Simulation summary

compound & case & method & remark & surface density of contacts between the film's Hf and the electrode's Zr [per nm²] & shortest Hf(film)–Zr(electrode) distance [Å] & ⟨d⟩ of Hf(film)–Zr(electrode) contacts [Å] \\
\hline
short-circuited Zr(0001)/Pca2_1-Hf₀.₅Zr₀.₅O₂(001)/Zr(0001) heterostructure & 8 cation planes thick, ordered alloy, hcp Zr strained to fit the film, abrupt single-domain model, polarization counted from cubic fluorite, at the interface that the polarization points toward & r²SCAN+rVV10 & not checked against measurements; the electrode is strained by up to 6.6%; an electrode reconstructed & 16.4 & 3.09 & 3.43 \\